First-principles data

ZnMnGeO₄ in Pnma | r2SCAN+U | computed least direct gap: 1.85 eV
spinel CdCr₂Se₄ | r2SCAN meta-GGA | computed least direct gap: 1.08 eV [measured: optical gap 1.32 eV (spinel, 298 K, optical absorption edge)]
ordered Sr₀.₇₅Ca₀.₂₅S in P4/mmm | r2SCAN+rVV10 | computed least direct gap: 2.81 eV
Cd₃(BO₃)₂ in Pnnm | r2SCAN meta-GGA | computed least direct gap: 2.11 eV
LiMgAlH₆ in P321 | r2SCAN meta-GGA | computed least direct gap: 4.26 eV
Li₁₀B₁₄O₂₅Cl₂ in F23 | r2SCAN meta-GGA | computed least direct gap: 7.06 eV
Ba₂Zr₇O₁₆ in R3̄ | r2SCAN meta-GGA | computed least direct gap: 4.57 eV
Tl₆TeO₆ in R3̄ | r2SCAN meta-GGA | computed least direct gap: 2.16 eV | computed band gap with spin-orbit coupling: 2.04 eV
Zn₂In₂O₅ in R3m | r2SCAN meta-GGA | computed least direct gap: 1.31 eV
In2S3 in Cmc21 | r2SCAN+rVV10 | computed least direct gap: 1.81 eV [measured: In2S3 (β, I41/amd): smallest direct gap 2.0 eV (300 K, optical)]